With rev-vdW-DF2, we obtain for Ir(cyclo[C(CHCH3)CHCHCHCH]) on the Ir(111) surface a shortest bond from adsorbate Ir to surface Ir of 2.50 Å, a shortest bond from adsorbate C to surface Ir of 2.20 Å, a longest C-C bond length within the adsorbate of 1.53 Å and a longest Ir-C bond length within the adsorbate of 2.24 Å.